Simulation summary

Compound  Symmetry  System  Method  Remark  Result
c-AsB  -  complex formed by a substitutional C impurity at the As site and a substitutional C impurity at the As site  DFT-r2SCAN  -  binding energy (positive if they attract) (C_As(-1) + C_As(-1) → C_As–C_As(-2)) -0.70 eV
diamond cubic Si  Fd-3m  complex formed by a substitutional B atom and a substitutional S atom  DFT-HSE06  -  binding energy (positive if they attract) (B_Si(-1) + S_Si(+2) → B_Si–S_Si(+1)) 0.70 eV; binding energy (positive if they attract) (B_Si(-1) + S_Si(+1) → B_Si–S_Si(0)) 0.39 eV
beta-Ga2O3  C2/m  interstitial O next to interstitial O  PBE0  O_i–O_i(-4) may not be converged  binding energy (positive if they attract) (O_i(-2) + O_i(-2) → O_i–O_i(-4)) -0.10 eV
2H-MoS2  P63/mmc  C on S's site next to a vacancy of S  DFT-r2SCAN  -  binding energy (positive if they attract) (C_S(0) + v_S(0) → C_S–v_S(0)) 1.24 eV; binding energy (positive if they attract) (C_S(-1) + v_S(0) → C_S–v_S(-1)) 1.00 eV; binding energy (positive if they attract) (C_S(-1) + v_S(-1) → C_S–v_S(-2)) 0.52 eV
β-N4Si3  P63/m  complex formed by a substitutional Mg impurity at the Si site and a substitutional Mg impurity at the Si site  DFT-HSE06  -  binding energy (positive if they attract) (Fermi level at mid-gap) -2.13 eV
zinc-blende SeZn  F-43m  complex formed by a substitutional Li impurity at the Zn site and a substitutional Li impurity at the Zn site  DFT-HSE06  -  binding energy (positive if they attract) (Li_Zn(-1) + Li_Zn(-1) + 2 h⁺ → Li_Zn–Li_Zn(0)) 0.60 eV; binding energy (positive if they attract) (Li_Zn(-1) + Li_Zn(-1) → Li_Zn–Li_Zn(-2)) -0.43 eV
monoclinic O2Zr  -  complex formed by a substitutional Al impurity at the Zr site and a F interstitial defect  DFT-HSE06  Al_Zr–F_i can rearrange into a lower defect; F_i can rearrange into a lower defect  binding energy (positive if they attract) (Fermi level at mid-gap) 0.14 eV; binding energy (positive if they attract) (Fermi level at the conduction band's bottom) 0.14 eV
zinc-blende SiGe  F-43m  As on Si's site next to a vacancy of Si, an ordered alloy  DFT-HSE06  As_Si–v_Si(-3) can rearrange into a lower defect  binding energy (positive if they attract) (As_Si(+1) + v_Si(-3) + e⁻ → As_Si–v_Si(-3)) 1.15 eV
zircon-type HfO4Si  -  complex formed by a Si monovacancy and a H interstitial defect  PBE0  the host may rearrange around v_Si–H_i(0); v_Si can rearrange into a lower defect  binding energy (positive if they attract) (v_Si(-1) + H_i(+1) → v_Si–H_i(0)) 2.77 eV
periclase (MgO)  -  magnesium divacancy  DFT-r2SCAN  -  binding energy (positive if they attract) (v_Mg(-1) + v_Mg(-1) → v_Mg–v_Mg(-2)) 0.00 eV; binding energy (positive if they attract) (v_Mg(-2) + v_Mg(-1) → v_Mg–v_Mg(-3)) -0.62 eV
wurtzite GaN  P63mc  complex formed by a substitutional C impurity at the Ga site and a substitutional S impurity at the N site  DFT-HSE06  -  binding energy (positive if they attract) (Fermi level at the valence band's top) 0.33 eV; binding energy (positive if they attract) (Fermi level at mid-gap) 0.49 eV
hexagonal La2O3  P-3m1  complex formed by a substitutional Ge impurity at the La site and a substitutional Si impurity at the La site  DFT-HSE06  -  binding energy (positive if they attract) (Ge_La(+1) + Si_La(+1) → Ge_La–Si_La(+2)) -0.13 eV; binding energy (positive if they attract) (Ge_La(-1) + Si_La(+1) → Ge_La–Si_La(0)) 0.64 eV; binding energy (positive if they attract) (Ge_La(-3) + Si_La(+1) → Ge_La–Si_La(-2)) 0.67 eV